{"formula": "Ga2TeSe", "case": "sheet", "xc": "LDA", "remark": "doubtful", "electron affinity (EA) [eV]": 4.2}
{"formula": "ordered SnSe₁.₅S₀.₅", "sg": "Cm, monoclinic", "xc": "r2SCAN+rVV10", "volume [Å³ per atom]": 26}
{"formula": "LiYPCl", "sg": "R3m", "xc": "PBE+D3(BJ)", "directional harmonic mean hole mass ⟨1/mh*⟩⁻¹ [m0]": 1.599}
{"formula": "ordered MnS₀.₅Se₀.₅", "sg": "P6̄m2, hexagonal", "case": "P = 10 GPa", "xc": "PBEsol", "lattice parameter a [Å]": 3.249, "c lattice constant [Å]": 5.740, "theoretical density [g/cc]": 6.991, "mean NN distance [Å]": 2.324, "shortest Mn–neighbor distance in the first coordination shell [Å]": 2.284, "maximum first-shell bond length around manganese [Å]": 2.605}
{"formula": "AlAs₃In₄N₂", "sg": "R3m, rhombohedral", "xc": "PBE", "enthalpy of formation [eV atom⁻¹]": 0.1}
{"formula": "rhombohedral Al₄C₃", "case": "(0001) plane strained biaxially by +1.6%", "xc": "GLLB-SC", "remark": "doubtful", "electron effective mass [m0]": 0.38}
{"formula": "GeZn3O4", "sg": "P4/mmm", "case": "on the lattice of CdZn3O4", "xc": "PBE", "density of states N(E) averaged over approximately EF ± 0.2 eV [states/eV per atom]": 0.063}
{"formula": "Mo₄N₃", "sg": "I4/mmm, tetragonal", "xc": "LDA", "enthalpy of formation [eV atom⁻¹]": -0.6}
{"formula": "Mg3Sb2As2P2", "sg": "Cmm2", "case": "+1% uniaxial strain along [010], other dimensions held", "xc": "r2SCAN", "density of states N(E) averaged over approximately EF ± 0.2 eV [states/eV per atom]": 0.222, "total energy per atom referenced to zero strain [meV/atom]": 0.453, "axial stress under uniaxial loading (tensile positive) [GPa]": 0.634}
{"formula": "Al₅Mo₃Ru₃", "sg": "Cm, monoclinic", "case": "(001) plane strained biaxially by +1.2%", "xc": "PET-OMat-S (machine-learned potential)", "volume [Å³ per atom]": 15}
{"formula": "AlBi₂O₆Ru", "sg": "R3̄, rhombohedral", "xc": "r2SCAN", "total magnetic moment per atom [Bohr magnetons per atom]": 0.1}
{"formula": "CdCoH₃", "sg": "Cmcm, orthorhombic", "case": "P = 4 GPa", "xc": "rVV10", "density of states N(E) averaged over approximately EF ± 0.2 eV [states/eV per atom]": 0.155}